First-principles data

interface between amorphous Al0.5Ca0.5O0.91N0.23 and Si3Ge
functional: r2SCAN with hybrid band edges
remark: a learned potential made the glass; this method failed its lab check
conduction-band offset ΔEc (barrier for electrons): 1.662 eV